Simulation summary

hybrid DFT (HSE06) run on ZrS2I2, substitutional tellurium on the sulfur site (Te_S) (site 2 of 2) in a sheet, 1 in every 12 substituted finished: electron affinity = 4.35 eV